Computed values

- Al3Sc (scandium trialuminide) (space group Pm-3m), random distribution of Ge on the Al sublattice, 2.9 per 100 lattice sites, or 4% of the Al sites: DFT-PBEsol typical Ge–Ge NN distance 5.19 angstrom, typical separation of Ge from its nearest Sc neighbour 2.82 angstrom, typical separation of Ge from its nearest Al neighbour 2.88 angstrom, typical Sc–Sc NN distance 4.06 angstrom, typical separation of Sc from its nearest Al neighbour 2.86 angstrom, typical Al–Al NN distance 2.86 angstrom